Computed values

r2SCAN+rVV10 gives NaLiMn2Cl6 (R3) (remark: doubtful) a hole mass (harmonic mean over directions) of 3.283 m_e. r2SCAN+D3(BJ)-ATM gives Bi<sub>Te</sub><sup>0</sup> in rhombohedral Sr<sub>3</sub>Bi<sub>2</sub>S<sub>4</sub>Te<sub>2</sub> (R-3m) (33-atom supercell) (remark: doubtful: the moment doesn't fit the electron count, so bands are partly filled on this k-mesh) a net spin moment of the cell of 0.556 μB and a largest spin moment on one atom of 0.112 μB. HISS gives cubic MnFe<sub>2</sub>Si (Fm-3m) a density of states within about 0.4 eV of the Fermi level of 0.561 states/eV per atom, a spin polarisation near the Fermi level of -53.98 % and a largest spin moment on one atom of 3.142 μB. PBEsol gives Bi substituting for Hf in CsRbAg2HfSe4 (P2) (1 in 4) (remark: doubtful: the moment doesn't fit the electron count, so bands are partly filled on this k-mesh) a net spin moment of the cell of 0.732 μB and a largest spin moment on one atom of 0.107 μB. HSE06 predicts that the (100) face of orthorhombic CoTeO<sub>3</sub> (Pnma) (film thickness 12.0 Å) (remark: not the ground state) has a largest spin moment on one atom of 2.711 μB. r2SCAN+D3(BJ)-ATM predicts that the (110) surface of NaReF6 (Fm-3m) (8.9 Å film) (remark: doubtful: it includes the strain energy of another functional's geometry) has a surface energy of 0.14 J/m2. HSE06 gives Si<sub>P</sub> (site 2 of 5) in monoclinic In<sub>6</sub>P<sub>5</sub>As (Pm) (substitution level 1/10) (remark: doubtful) a net spin moment of the cell of 0.000 μB and a largest spin moment on one atom of 0.000 μB. r²SCAN predicts that O<sub>i</sub><sup>0</sup> in tetragonal Mg<sub>8</sub>In (I4/mmm) (27-atom supercell) has a density of states within about 0.4 eV of the Fermi level of 0.379 states/eV per atom.